[PBEsol] Ga4BNP4 in Cm, (010) surface, 3.6 Å film: specific surface energy = 0.54 J m-2
[r2SCAN+SOC] hexagonal Zr2PtPdGa2 in P-6m2, (11-20) surface, 8.9 Å thin film (remark: doubtful: it includes the strain energy of another functional's geometry): specific surface energy = 1.89 J m-2
[HISS] Mg2Sc6N in Fm-3m, (111) surface, 15.7 Å film (remark: doubtful: it includes the strain energy of another functional's geometry): specific surface energy = 1.26 J m-2
[HSE06] hexagonal RhAl3 in P63/mmc, (11-20) surface, 10.6 Å thin film (remark: doubtful: it includes the strain energy of another functional's geometry): specific surface energy = 1.32 J m-2
[PET-OMAD-S (machine-learned potential)] TiIrCuAl in F-43m, (110) surface, 4.3 Å film: specific surface energy = 1.85 J m-2
[SevenNet-l3i5 (machine-learned potential)] tetragonal Ta4NbGe3 in I4/mcm, (010) surface, 10.1 Å thin film: specific surface energy = 2.04 J m-2
[HISS] orthorhombic Ca2AlSi in Amm2, (010) surface, 19.9 Å thin film (remark: doubtful: it includes the strain energy of another functional's geometry): specific surface energy = 0.93 J m-2
[HSE06] hexagonal ScSH in P-6m2, (11-20) surface, 5.2 Å thin film: specific surface energy = 1.32 J m-2
[PBEsol] monoclinic TaNi4Ga in C2/m, (100) surface, 4.2 Å thin film: specific surface energy = 2.06 J m-2
[GAM] beta-ThSi2, (10-11) surface, 10.7 Å thin film: specific surface energy = 1.09 J m-2
[r2SCAN] AlB2-type VB2, (10-11) surface, 7.8 Å thin film: specific surface energy = 2.19 J m-2
[PBEsol] orthorhombic Na2PtS2 in Immm, (100) surface, 10.6 Å thin film: specific surface energy = 1.27 J m-2